First-principles data

Calculations on BeMnO2 in Pna21, No. 33 with r2SCAN yield a crystallographic density Dx of 4.23 g/cm^3, a ΔE vs. competing phases of 49 meV/atom and a cohesive energy of the solid of 5.57 eV/atom.
Calculations on CuLiO2 in R-3m, No. 166 (double counting: following, kelvin: 600) with PBEsol+DMFT at 600 K yield a smaller of the magnetic-ion shares of the valence and conduction band edge states in DMFT, taken as 0 when no gap exists or a wide band sets it of 39 %.